{"formula": "Br₂S₂Zr", "case": "free-standing 2D crystal", "xc": "r²SCAN", "IP [eV]": 6.44}
{"formula": "SSeTe₂Zr₂", "sg": "Pm, No. 6", "case": "free-standing 2D crystal, number of layers: 2", "xc": "HSE06+D3(BJ)", "IP [eV]": 5.09}
{"formula": "O₂Sr", "sg": "Cmcm, No. 63", "case": "(100)-oriented surface, 12.9 Å thick layer", "xc": "HSE12", "IP [eV]": 5.38}
{"formula": "NaAuSe2", "sg": "P21/c", "case": "(010) surface, 12.5 Å film", "xc": "HSE12s+SOC", "IP [eV]": 5.38}
{"formula": "Br₃Y", "sg": "R-3, No. 148", "case": "free-standing 2D crystal, number of layers: 4", "xc": "HSE06+D3(BJ)", "IP [eV]": 8.20}
{"formula": "CaP₂Zr", "case": "(11-20)-oriented slab, about 9 Å thick, orientation given in the ordered crystal's axes, with magnesium in place of the outermost calcium", "xc": "HSE12s+SOC", "IP [eV]": 4.61}
{"formula": "AgGaTe₂", "sg": "R3m, No. 160", "case": "(11-20)-oriented surface, 4.4 Å thick layer", "xc": "HSE", "IP [eV]": 6.07}
{"formula": "Ag₂S₃Si", "sg": "Cmc2₁, No. 36", "case": "(100)-oriented surface, 11.4 Å thick layer", "xc": "HSE", "IP [eV]": 6.40}
{"formula": "Ag2InGaTe4", "sg": "I-42m", "case": "(100) surface, 6.3 Å film", "xc": "HSE", "IP [eV]": 5.21}
{"formula": "Cd2Hg2SSe3", "sg": "P3m1", "case": "(11-20) surface, 4.3 Å film", "xc": "GGA-PBEsol", "IP [eV]": 5.70}
{"formula": "Na₂O₂Sr", "sg": "P-3m1, No. 164", "case": "(11-20)-oriented surface, 5.6 Å thick layer", "xc": "GGA-PBEsol", "IP [eV]": 3.48}
{"formula": "Bi₃S₂SbTe₄", "sg": "Pm, No. 6", "case": "free-standing 2D crystal, number of layers: 2", "xc": "TASK", "remark": "doubtful", "IP [eV]": 4.73}